Calculated properties

Compound & Symmetry & System & Functional & Remark & Result \\
\hline
isolated neutral Sr–Pd diatomic system & - & lowest-lying state found, measured from the free-atom dissociation limit & scalar-relativistic CCSD(T) & not checked against measurements & E_int at R = 0.45 Å 3544.3 eV; E_int at R = 0.5 Å 2553.8 eV; E_int at R = 0.6 Å 1441.9 eV; E_int at R = 0.8 Å 527.2 eV; E_int at R = 0.9 Å 316.9 eV; E_int at R = 1 Å 192.3 eV \\
model SiOCH: methylated a-SiO2, 2.8 Si-CH3 nm⁻², 1.4 OH nm⁻² & - & reaction O-H* + Ru(dmbd)(CO)3 → O-Ru(CO)3(dmbd·H)* (Ru(dmbd)(CO)3 = tricarbonyl(2,3-dimethylbutadiene)ruthenium), surface cell area 1.45 nm² & r2SCAN+rVV10 & one patch of a glass that a learned potential made; the slab may have a lower form & H–C separation at the saddle point for the bond that forms 1.22 Å; Ru–O separation at the saddle point for the bond that forms 2.97 Å; dTS(O–H) of the bond cleaved in the reaction 1.56 Å; lower bound on ν_imag of the transition state 151 cm-1; ZPE correction to the transition-state energy, relative to the separated reactants -0.04 eV \\
gaseous triethoxyarsine (As(OEt)3) & - & As atom (bonded to 3 O), isolated molecule & PBEsol ΔSCF on r2SCAN+rVV10 geometries & its lab check passed, but lacked some of these elements & As 3d5/2 XPS peak shift in binding energy, referenced to As with 3 bonded H neighbours in AsH3 vapour 0.43 eV \\
the gas-phase dissociation CoHCl → CoH + Cl & - & - & r2SCAN-D4//ωB97X-D3(BJ) & not checked against measurements & bond strength (BDE, 0 K) 3.96 eV \\
diamond-cubic Ge & Fd-3m & Al migration by the interstitial mechanism, path: the lowest for long-range travel, charge +1 & GGA-PBEsol & the same calculation in r2SCAN missed its lab check & migration volume (positive if pressure raises the barrier) 6.5 Å^3; strain derivative of the migration barrier for biaxial strain in the (001) plane (tensile positive) -32 meV/%; lower limit over orientations of the slope of hopping barrier versus tensile strain, uniaxial loading along [110] -37 meV/%; (∂Em/∂ε)_max over orientations, uniaxial stress along [110], tension positive 6 meV/% \\
wurtzite Al0.67Sc0.33N carrying Zn on the cation sublattice at 8.33% site occupancy and O on the anion sublattice at 8.33% site occupancy & - & σ = 0, single SQS configuration, Al28Sc16Zn4N44O4 & GGA-PBEsol & the same calculation in r2SCAN+rVV10 missed its lab check & ε∞ perpendicular to c 5.42; ε∞,∥ 5.77 \\
the reaction SiClI* → SiCl* + I* on Si-terminated C49-TiSi2(021) (axes a < c < b) & - & - & rev-vdW-DF2 & the saddle is mainly another motion than the bond's breaking & d(Si–I) at the transition state for the bond being cleaved 2.73 Å; TS imaginary mode frequency with a frozen slab (absolute value) 40 cm-1; Bader charge on the adsorbate in the transition state (net) -0.33 e; ZPVE correction to the forward barrier height -0.02 eV \\
an isolated pair of neutral Ge and I atoms & - & lowest electronic state found, spin-unrestricted & scalar-relativistic r2SCAN & - & Nα − Nβ at R = 0.7 Å 3; Nα − Nβ at R = 0.8 Å 1; Nα − Nβ at R = 0.9 Å 1; Nα − Nβ at R = 1 Å 1; Nα − Nβ at R = 1.1 Å 1; Nα − Nβ at R = 1.2 Å 1 \\
tetragonal (P42/nmc) ZrO2 with Y on 12.5% of the cation sites and compensating vacancies on 3.12% of the O sites, with the dopants clustered on neighbouring sites & - & Zr28Y4O62 supercell, zero stress & DFT-LDA & the same calculation in r2SCAN+rVV10 missed its lab check & average low-frequency dielectric constant at constant strain 35.7; smallest principal component of the clamped static dielectric tensor 23.0; ε2^S (static, ε1^S ≤ ε2^S ≤ ε3^S, principal values) 40.4; maximum principal value of the clamped static dielectric tensor (constant strain) 43.7 \\
SrHgPb & P6_3mc, No. 186 & r2SCAN-optimized geometry & HSE06 + Boltzmann transport with a constant relaxation time & the same calculation in r2SCAN missed its lab check on Hall coefficients for a constant mean free path & ordinary low-field Hall coefficient RH for B ∥ a at 295 K (negative for electrons) -43.3 ×10⁻¹⁰ m³/C; ordinary weak-field Hall coefficient at 295 K with the field along the c axis (negative for electron-like carriers) -101 ×10⁻¹⁰ m³/C; low-field ordinary Hall constant at 295 K, averaged over field directions (positive if hole-like) -62.5 ×10⁻¹⁰ m³/C \\
TiCl4 on H-terminated 4H-SiC(0001), all top-layer Si dangling bonds capped by H & - & adsorbed without dissociation, 1.02/nm² & RPA@PBEsol//r2SCAN+rVV10 & not checked against measurements & binding energy to the surface (negative if bound) -0.24 eV \\
the gas-phase dissociation MoCpF → MoCp + F & - & - & r2SCAN-D4//ωB97X-D3(BJ) & not checked against measurements & bond strength (BDE, 0 K) 6.48 eV \\
zinc-blende GaAs & F-43m, No. 216 & hydrogen-for-arsenic substitution, at the chemical-potential limit giving the lowest formation energy, Δμ(H) = -0.71 eV, Δμ(As) = -0.9 eV (elemental references) & r2SCAN with HSE06 band edges & an unsure finite-size correction; not checked against measurements & E_form at the VBM (q = -4) 8.74 eV \\
a-HfO2 slab with 6.7 surface OH per nm² & - & reaction HfCp2Me2 → Hf(C5H5)2Me* + Me* (HfCp2Me2 = bis(cyclopentadienyl)dimethylhafnium), surface cell area 1.19 nm² & r2SCAN+rVV10 & this method missed its lab check on barriers; a lower path may exist; one patch of a glass that a learned potential made & Ea from the adsorbed state 1.28 eV; transition-state energy referenced to the reactants at infinite separation 0.07 eV \\
isolated neutral Sc–Rb diatomic system & - & lowest-lying state found, measured from the free-atom dissociation limit & scalar-relativistic PBE0 & not checked against measurements & E_int at R = 0.6 Å 790.9 eV; E_int at R = 0.7 Å 494.8 eV; E_int at R = 0.8 Å 318.6 eV; E_int at R = 0.9 Å 207.4 eV; E_int at R = 1 Å 136.9 eV; E_int at R = 1.1 Å 93.17 eV \\
the gas-phase ligand exchange NiCp2 + AlH3 → NiHCp + AlH2Cp & - & - & ωB97M-V//ωB97X-D3(BJ) & - & Eckart κ(T) for the highest transition state at T = 100 °C 1; Eckart κ(T) for the highest transition state at T = 200 °C 1; Eckart κ(T) for the highest transition state at T = 300 °C 1; Eckart κ(T) for the highest transition state at T = 400 °C 1 \\
the gas-phase reaction MoOBr4 + SiH4 → Mo(O)HBr3 + SiH3Br & - & - & PBE0-D3(BJ) & - & modulus of the imaginary harmonic frequency of the transition structure 104 cm-1; r‡(Si···H), breaking 1.649 Å; r‡(Mo···Br), breaking 2.669 Å; Mo-H distance of the forming bond at the TS 1.766 Å; Br-Si distance of the forming bond at the TS 2.662 Å \\
gas-phase reaction SeI2 + H2O → SeI(OH) + HI & - & - & CCSD(T)//PBE0-D3(BJ) & not checked against measurements & reaction enthalpy at 298 K 99.7 kJ mol⁻¹ \\
CH3CH2I* dissociation to CH2CH2I* + H* on CH3/Ru(0001) with 5.9 CH3 species/nm² & - & supercell area of 1.02 nm² & RPBE//rev-vdW-DF2 & not checked against measurements; an adsorbed state may be short-lived & ΔrE for separately adsorbed species 0.83 eV \\
SrNbO3(001)/wz-AlN(0001)/SrNbO3(001) heterostructure in short circuit with SrO electrode termination at both interfaces & - & 8 cation planes thick, cubic perovskite SrNbO3 strained to fit the film, abrupt single-domain model, at the interface that the polarization points toward & r2SCAN+rVV10 & not checked against measurements; the electrode is strained by up to 5.7%; an electrode reconstructed & distance between the film's outermost cation plane and the first electrode plane 2.40 Å; vertical buckling in the electrode's terminating layer at the interface 1.14 Å; σ_Bader (electrode half next to the interface) -3.48 e/nm²; Bader atomic charge averaged over the film's outermost N atoms -2.40 e; signed distance from the film's outermost cation plane to its outermost nitrogen atom (outward positive) -0.32 Å \\
SiH(CH3)3* → Si(CH3)3* + H* on Ir(111) precovered with 11.6 F/nm² & - & supercell area of 1.03 nm² & optB88-vdW//rev-vdW-DF2 & the same calculation in rev-vdW-DF2 missed its lab check on clean surfaces' barriers; any barrier to entering the layer is left out & saddle-point energy with respect to the gaseous reactant -2.02 eV \\
anatase TiO2 co-doped with 2 In and 2 Sb on Ti sites per 8 formula units & - & most favorable arrangement found, no external stress & HSE06 on r2SCAN+rVV10 geometries & the same calculation in r2SCAN+rVV10 missed its lab check; these methods wrongly put other TiO2 phases below rutile & total energy with respect to the rutile phase 39.9 meV per formula unit \\
Be/W co-substituted rutile TiO2 (1 Be and 1 W per 8 f.u., each replacing one Ti) & - & space group P1, lowest-energy configuration sampled, fully relaxed at zero pressure, a ≤ b in the parent rutile frame & r2SCAN+rVV10 & this method missed its lab check; the rutile cell is partly reconstructed; the cell is polar, so this may be a frozen ferroelectric's response; undoped rutile TiO2 comes out much too soft & frequency of the soft mode polarized along a 216 cm-1; frequency of the soft mode polarized along b 142 cm-1; soft-mode wavenumber along c 269 cm-1; soft-mode dielectric strength normalised to the sum over all polar phonons (E ∥ a) 0.34; Δε_soft/ε_ion along b 0.28; proportion of the ionic dielectric response along c arising from the soft phonon 0.15 \\
dissociative electron attachment to gas-phase WH2F yielding WH2⁻ + F & - & - & B2GP-PLYP-D3(BJ)//ωB97X-D3(BJ) & not checked against measurements & thermodynamic threshold (T = 0 K) 5.22 eV \\
the aqueous cleavage of the In-N bond of [In(OH)3-NH2]⁻ (a cluster model of InN in an alkali) by HF2⁻ & - & 3 further explicit waters, etchant at 1 mol/L, a path on which the metal first binds the new group & ωB97M-V/SMD//B3LYP-D4 & this method missed its lab check; continuum solvation is poor at so high a charge; includes the metal's uptake of water; the metal may hold too few waters & electronic energy change from the isolated reactants to the product complex -141.7 kJ mol⁻¹ \\
the reaction Ti(N(CH3)2)Cl* → Ti(N(CH3)2)* + Cl* on Al-terminated Al3Ti(110) & - & - & rev-vdW-DF2 & - & d(Ti–Cl) at the transition state for the bond being cleaved 3.71 Å; TS imaginary mode frequency with a frozen slab (absolute value) 28 cm-1; Bader charge on the adsorbate in the transition state (net) -0.75 e; ZPVE correction to the forward barrier height -0.01 eV \\
P42/nmc tetragonal HfO2 containing 6.25% titanium on the metal sites & - & σ = 0, single SQS configuration, Hf30Ti2O64 & HSE06 on r2SCAN+rVV10 geometries & not checked against measurements & ΔE_HOMO relative to the polar Pca2_1 phase, aligned at the anions -0.12 eV; conduction band minimum relative to that of the polar Pca21 phase (aligned at the anions) 0.38 eV \\
hydroxylated wurtzite ZnO(0001), with 5.6 bridging OH per nm² & - & Zr atom (in C6H18N3Zr; bonded to 3 N, and to 2 O of the surface) of the adsorbed product of the step O-H* + Zr(NMe2)4 → O-Zr(NMe2)3* + HNMe2, coverage 0.92 per nm² & PBEsol ΔSCF on r2SCAN+rVV10 geometries & not checked against measurements; the slab has an unscreened polarization field; the product may have lower forms; less sure for a transition metal in a compound & core-level Zr 3d5/2 binding-energy shift (relative to Zr bonded to 4 N in gaseous Zr(NMe2)4) -1.42 eV \\
MoSi2 & I4/mmm, No. 139 & niobium-for-silicon substitution & LAK + defect scattering theory & not checked against measurements; only the initial slope, as a whole at.% may add far less; may not be converged with the cell's size & isotropic average of the dilute-limit defect resistivity per at.% 36.9 μΩ cm per at.% \\
SiHI2* ⟶ SiI2* + H* dissociation on the mixed Ru/Si-terminated (110) facet of RuSi (CsCl type) & - & - & RPBE//rev-vdW-DF2 & not checked against measurements & ΔrE for separately adsorbed species 0.58 eV \\
anatase TiO2 & I41/amd & Al on Ti's site next to N on O's site, in its lowest form at each charge & HSE & the pair may not be bound; not checked against measurements & (2-/1+) thermodynamic transition level above the valence band edge 2.41 eV; dε(+1/-2)/dP, referenced to the VBM -20 meV/GPa; pressure coefficient of the (+1/-2) transition level relative to the conduction band, as depth below the CBM 19 meV/GPa \\
ordered Hf0.5Zr0.5O2 & Pc, No. 7 & fluorine-vacancy pair (F_O–V_O), polar orthorhombic phase, Hf and Zr in alternate (001) planes, charge 0, spin 1/2, on the O site with 2 Hf and 1 Zr at a mean 2.11 Å and the O site with 2 Hf and 2 Zr at a mean 2.19 Å, about C1 symmetry, nucleus: Zr with 6 O at 2.05 to 2.27 Å, 3.53 Å from the atom with the most spin & DD-PBE0 on HSE06 geometries & not checked against measurements & CQ(⁹¹Zr) -22.0 MHz \\